| Formula | Symmetry | Case | Functional | Remark | Result |
|---|---|---|---|---|---|
| HfO2 | - | W migration by the interstitial mechanism, monoclinic, charge +2 | HSE06 | The program warned of excitonic_instability at the lowest form or on the highest hop, so an electronic state may not be the lowest; At the highest saddle the closed shell isn't the lowest electronic state; If the spin changes on the way, to 2 unpaired electrons, the barrier in r2SCAN could be as low as 2.65 eV; If the spin changes on the way, to 2 unpaired electrons, the barrier in HSE06 could be as low as 2.78 eV; this method missed its lab check | migration energy along the [1 0 1] direction 3.30 eV |
| zinc-blende CdTe | - | diffusion of interstitial bromine, q = +1 | r²SCAN | this method missed its lab check | three-dimensional diffusion barrier 0.56 eV |
| InP | - | Ti migration by the interstitial mechanism, zinc-blende, charge +4 | RPA+ on HSE06's orbitals | - | three-dimensional diffusion barrier 2.22 eV |
| GaN | - | B migration by the interstitial mechanism, wurtzite, charge +1 | CCSD(T) embedded in RPA+ | this method missed its lab check | activation energy for migration in the (0 0 1) plane 1.37 eV |
| ordered ferroelectric Hf0.5Zr0.5O2 | - | diffusion of interstitial potassium, q = +1 | HSE06 | this method missed its lab check | migration energy along the [0 0 1] direction 1.58 eV |
| hexagonal La2O3 | No. 164 | migration of the Zn_La–Va_La pair, q = -4 | r²SCAN | The guest and the vacancy have formal charges of one sign, so they may repel, and be kept together only by the definition | (0 0 1) in-plane migration barrier 1.36 eV; highest saddle-point energy for solute jumps 0.71 eV; E_m (3D, upper bound) 1.53 eV |
| α-quartz O2Si | No. 154 | diffusion of interstitial sulfur, q = 0 | r²SCAN | - | migration energy along [0 0 1] 1.01 eV; E_m (3D, upper bound) 1.60 eV |
| monoclinic O2Zr | - | diffusion of interstitial lithium, q = +1 | r²SCAN | this method missed its lab check | activation energy for migration in the (1 0 0) plane 1.11 eV |
| Si | Fd-3m | N migration by the vacancy mechanism, diamond-cubic, on Si's site, paired with a vacancy of Si, charge 0, unpaired electrons: 1 | HSE06 | The program warned of excitonic_instability at the lowest form or on the highest hop, so an electronic state may not be the lowest | three-dimensional migration energy 3.28 eV; highest saddle-point energy for solute jumps 3.28 eV |
| BeO | P63mc | In migration by the vacancy mechanism, wurtzite, on Be's site, paired with a vacancy of Be, charge -1 | HSE06 | - | (0 0 1) in-plane migration barrier 2.12 eV |
| bixbyite O3Y2 | - | vacancy-mediated yttrium self-diffusion, q = -3 | HSE06 | not checked against measurements | single-hop diffusion barrier at the shortest hop distance of 3.52 Å 2.97 eV |
| wurtzite CdS | No. 186 | diffusion of interstitial cadmium, ion charge: 2, path: the easiest | r2SCAN+rVV10 on a learned potential's paths | - | migration barrier E_m 0.47 eV |